Simulation summary

At the r2SCAN level, the Th-Co-Sn compound Th₃Co₃Sn₄ [I4̄3d] (remark: the magnetic order is undecided) shows a net magnetic moment of 0.00 μB/atom. According to r2SCAN, zirconium rhodium germanide (ZrRhGe) [F4̄3m] has a net magnetic moment of 0.00 μB/atom. At the r2SCANh level, lithium lead mercury telluride (Li₂PbHgTe₄) [I4̄2m] shows a net magnetic moment of 0.00 μB/atom. At the r2SCAN level, L12 NiAu₃ [Pm3̄m] shows a net magnetic moment of 0.00 μB/atom. At the r2SCAN level, the Ir-Zn-Al compound Ir₁₆ZnAl₁₅ [Fm3̄m] shows a net magnetic moment of 0.00 μB/atom. According to r2SCAN+rVV10, calcium bismuth nitride (CaBiN) [Pccm] has a net magnetic moment of 0.00 μB/atom. At the r2SCAN+rVV10 level, Y4C3 [I-43d] shows a net magnetic moment of 0.00 μB/atom. At the r2SCAN level, lanthanum platinum silicide (LaPtSi) [I4₁md] shows a net magnetic moment of 0.00 μB/atom.